DFT results

r2SCAN meta-GGA gives In2AlN3 [Cmc21] a net magnetic moment μ of 0.0 Bohr magnetons per atom.

HSE06 hybrid DFT gives orthorhombic CaV$_{2}$O$_{5}$ [Pmmn] a net magnetic moment μ of 0.0 Bohr magnetons per atom.

r2SCAN+rVV10 predicts that hexagonal SrTaSe$_{3}$ [P6$_{3}$/mmc] has a net magnetic moment μ of 0.0 Bohr magnetons per atom.

r2SCAN+rVV10 gives triclinic NiGa$_{11}$Se$_{30}$ [P1] a net magnetic moment μ of 0.0 Bohr magnetons per atom.

r2SCANh gives triclinic Sr$_{8}$Ta$_{15}$AsO$_{48}$ [P1] a net magnetic moment μ of 0.0 Bohr magnetons per atom.

HSE06 hybrid DFT predicts that orthorhombic MgFeGaO$_{4}$ [Imma] (remark: the magnetic order is undecided) has a net magnetic moment μ of 0.0 Bohr magnetons per atom.

r2SCAN+rVV10 predicts that orthorhombic Dy$_{2}$ZnS$_{4}$ [Pnma] (remark: 4f moments left out) has a net magnetic moment μ of 0.0 Bohr magnetons per atom.

r2SCAN meta-GGA gives cubic NbOsGe [F$\bar{4}$3m] a net magnetic moment μ of 0.0 Bohr magnetons per atom.

r2SCAN meta-GGA predicts that Ba2TaNb4O9 [P4/mmm] has a net magnetic moment μ of 0.0 Bohr magnetons per atom.

r2SCAN0 gives triclinic Zr$_{15}$SnO$_{32}$ [P1] a net magnetic moment μ of 0.0 Bohr magnetons per atom.

HSE06 hybrid DFT predicts that rhombohedral CdGa$_{4}$Sb$_{4}$Se [R3m] has a net magnetic moment μ of 0.0 Bohr magnetons per atom.

r2SCAN+rVV10 gives triclinic Hf$_{2}$MoO$_{6}$ [P$\bar{1}$] a net magnetic moment μ of 0.0 Bohr magnetons per atom.

r2SCAN meta-GGA gives cubic Ti$_{6}$Ir$_{7}$Ga$_{16}$ [Fm$\bar{3}$m] a net magnetic moment μ of 0.0 Bohr magnetons per atom.

r2SCAN meta-GGA predicts that rhombohedral Co$_{2}$Ni$_{6}$Cu$_{3}$ [R$\bar{3}$m] (remark: the magnetic order is undecided) has a net magnetic moment μ of 0.7 Bohr magnetons per atom.

r2SCAN+rVV10 gives monoclinic CaFeTeO$_{6}$ [C2] a net magnetic moment μ of 0.0 Bohr magnetons per atom.

r2SCAN+rVV10 gives tetragonal SrCaSb [I4/mmm] a net magnetic moment μ of 0.0 Bohr magnetons per atom.

r2SCAN meta-GGA predicts that tetragonal ordered PbCu$_{2}$Cd$_{0.5}$Zn$_{0.5}$S$_{4}$ [P$\bar{4}$2m] has a net magnetic moment μ of 0.0 Bohr magnetons per atom.

HSE06+D3 predicts that monoclinic P$_{4}$O$_{6}$ [P2$_{1}$/m] has a net magnetic moment μ of 0.0 Bohr magnetons per atom.

r2SCAN meta-GGA gives monoclinic SrTiGeO$_{5}$ [P2$_{1}$/c] a net magnetic moment μ of 0.0 Bohr magnetons per atom.

r2SCAN+U predicts that monoclinic In$_{2}$V$_{2}$O$_{7}$ [C2/m] (remark: the magnetic order is undecided) has a net magnetic moment μ of 0.2 Bohr magnetons per atom.

r2SCAN meta-GGA gives monoclinic Tl$_{2}$Se$_{3}$ [C2/c] a net magnetic moment μ of 0.0 Bohr magnetons per atom.

r2SCAN meta-GGA gives Mg2Ag5Sn [Pbam] a net magnetic moment μ of 0.0 Bohr magnetons per atom.

r2SCAN meta-GGA predicts that orthorhombic Zr$_{3}$TaSi$_{2}$ [Fmm2] has a net magnetic moment μ of 0.0 Bohr magnetons per atom.

r2SCAN+rVV10 gives monoclinic C$_{4}$H$_{6}$O$_{5}$N$_{6}$ [P2$_{1}$] a net magnetic moment μ of 0.0 Bohr magnetons per atom.

r2SCAN+U predicts that cubic Ni$_{2}$TiO$_{4}$ [Fd$\bar{3}$m] has a net magnetic moment μ of 0.6 Bohr magnetons per atom.

r2SCAN meta-GGA predicts that Rb2KYF6 [P21/c] has a net magnetic moment μ of 0.0 Bohr magnetons per atom.

r2SCAN meta-GGA predicts that Al4C2SeS [I-4] has a net magnetic moment μ of 0.0 Bohr magnetons per atom.

r2SCAN+rVV10 predicts that MgIn2S4 [P4122] has a net magnetic moment μ of 0.0 Bohr magnetons per atom.

r2SCAN meta-GGA gives BaIrF6 [R-3] (remark: the magnetic order is undecided) a net magnetic moment μ of 0.1 Bohr magnetons per atom.

r2SCANh predicts that trigonal Mg$_{2}$In$_{2}$Te$_{5}$ [P$\bar{3}$m1] has a net magnetic moment μ of 0.0 Bohr magnetons per atom.

HSE06 hybrid DFT predicts that BiIn17Mo3O36 [P1] has a net magnetic moment μ of 0.0 Bohr magnetons per atom.

r2SCAN meta-GGA gives hexagonal TlNi$_{3}$S$_{3}$ [P6$_{3}$/m] a net magnetic moment μ of 0.0 Bohr magnetons per atom.